DFT results

According to r2SCAN, neutral interstitial lanthanum in LaCuAuGe2 (I-4m2, #119) (25-atom host supercell, chemical potentials taken from the elemental phases) has a formation energy E_f of 3.61 eV. According to WC, substitutional gallium on the carbon site in K2PtC6N6 (P-31m, #162) (1/18 substitution) has a net μ_spin per cell of 1 Bohr magnetons and a maximum local spin moment of 0.852 Bohr magnetons. According to r2SCAN, BaSrZn2Sn2 (11-20) (P-3m1, #164) (6.9 Å thick layer) has a density of states within about 0.2 eV of the Fermi energy of 0.483 states/eV per atom. According to HSE03, Ag8Cu (0001) (P-31m, #162) (20.8 Å thick layer) has a density of states within about 0.2 eV of the Fermi energy of 0.247 states/eV per atom. At the LDA level, CaMg2S3 (Immm, #71) shows a mh* (harmonic average over directions) of 0.511 m₀. At the PBEsol level, Ca6Mg5Al (100) (Immm, #71) (8.2 Å thick layer) shows a density of states within about 0.2 eV of the Fermi energy of 0.865 states/eV per atom. At the HSE06 level, In4Al4Se3S5 (Pm, #6) shows an effective mass of electrons of 0.29 m₀. According to r2SCAN+rVV10, a neutral cobalt-on-tantalum antisite defect in TiTaCo2Al4 (Pmm2, #25) (32-atom host supercell, chemical potentials taken from the elemental phases) has a formation energy E_f of 0.05 eV. According to r2SCAN+rVV10, Zr4NiGa (I422) has a volume of 19.1 Å3/atom. According to r2SCAN, substitutional selenium on the arsenic site (site 2 of 2) in Ga7PAs2Sb4 (Cm, #8) (1/6 substitution) has a unit-cell edge length a of 7.272 Å, a lattice parameter b of 4.210 Å, a unit cell dimension c of 23.97 Å, an average distance from the dopant site to its 4 nearest neighbors of 2.624 Å and a ΔV_atom/V_atom of 0.944 %. At the HSE06 level, Ru8PtRh3 (P-1, #2) (middle dopant pair) (remark: doubtful: it includes the strain energy of another functional's geometry) shows a defect pairing energy (negative when pairing is favourable) of -0.019 eV. According to HSE06, SrCaAg (110) (I4mm, #107) (10.7 Å thick layer) has an E_vac − EF of 2.68 eV. At the PET-OMAD-S+D3(BJ) (machine-learned potential) level, Na3Ba2CaSb2Bi (Amm2, #38) shows a S-wave velocity of the polycrystalline material of 2.090 km/s and a Debye temperature from elastic constants of 220.4 K. According to PBEsol, a (100) film of ZrPd2Al5 (about 10 Å thick (on the ordered crystal's own axes), with Ga for the outermost Al) has a calculated band gap Eg of 0.00 eV. According to HSE06, substitutional antimony on the tellurium site in KNaCu2Te2 (P-3m1, #164) (1/8 substitution) (remark: doubtful: it includes the strain energy of another functional's geometry) has an energy of substitution of 1.70 eV. According to r2SCAN+D3(BJ), a neutral missing sulfur atom (site 8 of 10) in TiSn3NbS10 (P3m1, #156) (supercell of 45 atoms) has a density of states within about 0.4 eV of the Fermi energy of 0.293 states/eV per atom. At the PBEsol level, substitutional gallium on the iridium site in A15 Nb3Ir (doped with 6.25% gallium) shows a density of states within about 0.4 eV of the Fermi energy of 0.750 states/eV per atom. At the r2SCAN level, RaBiO2I (Cmcm, #63) shows a mh* (harmonic average over directions) of 2.838 m₀, a polycrystalline shear modulus in the Voigt-Reuss-Hill approximation of 16.95 GPa, a VRH-averaged elastic modulus E of 43.76 GPa, a VRH Poisson's ratio of 0.291 and a polycrystalline longitudinal elastic wave velocity vl of 2.808 km/s. At the r2SCAN+rVV10 level, a neutral rhenium-on-selenium antisite defect (next to 3 Mo) in Mo3ReS4Se4 (Imm2, #44) (24-atom host supercell, chemical potentials taken from the elemental phases) shows a formation energy E_f of 6.32 eV. According to HSE12s, a sheet of ZrSnS4 has an ionisation energy of 7.40 eV. According to r2SCAN, Ca3La2 (11-20) (R-3m, #166) (5.6 Å thick layer) has an E_vac − EF of 2.80 eV. At the HSE12s level, SrPd4Si2 (P4_2/mnm, #136) shows a density of states within about 0.4 eV of the Fermi energy of 0.389 states/eV per atom. According to r2SCAN, In substituting for Al (next to 8 Al and 4 Cu) in CuAl7 (Cm) (1 in 42) has a unit-cell edge length a of 5.573 Å, a lattice parameter b of 18.34 Å, a unit cell dimension c of 2.813 Å, an average distance from the dopant site to its 12 nearest neighbors of 2.862 Å and a ΔV_atom/V_atom of 1.154 %. According to HSE06, ZnAuAg3 (Cm, #8) (remark: doubtful: it includes the strain energy of another functional's geometry) has a formation energy of -0.07 eV per atom. According to HSE12s, Au2CuSn4 (C2/m) has a density of states within about 0.4 eV of the Fermi energy of 0.334 states/eV per atom. At the PBEsol level, InGa7 (I4/mmm, #139) shows a density of states within about 0.4 eV of the Fermi energy of 0.397 states/eV per atom, a polycrystalline shear modulus in the Voigt-Reuss-Hill approximation of 10.71 GPa, a VRH-averaged elastic modulus E of 30.23 GPa, an elastic modulus C11 of 88.43 GPa, an elastic modulus C12 of 27.29 GPa and an elastic modulus C13 of 53.50 GPa. At the optB88-vdW level, substitutional iridium on the zirconium site in scheelite-type ZrSiO4 (1/8 substitution) shows a net μ_spin per cell of 1 Bohr magnetons and a maximum local spin moment of 0.620 Bohr magnetons. At the v2-sregTM level, Mg2ScPd (110) (F-43m, #216) (9.4 Å thick layer) shows an E_vac − EF of 3.58 eV. At the MACE-MPA-0 (machine-learned potential) level, substitutional tungsten on the chromium site in MoCr4Pt (F-43m, #216) (1/16 substitution) shows an energy of substitution of 0.72 eV. According to WC, MgCd2S3 (010) (Cmc2_1, #36) (3.5 Å thick layer) has an ionisation energy of 5.91 eV. At the MACE-MPA-0 (machine-learned potential) level, V5Mo (C2/m, #12) shows a volume of 13.8 Å3/atom. According to HSE06, substitutional tantalum on the barium site in rhombohedral BaBiO3 (1/8 substitution) (remark: doubtful: it includes the strain energy of another functional's geometry) has an energy of substitution of -1.21 eV.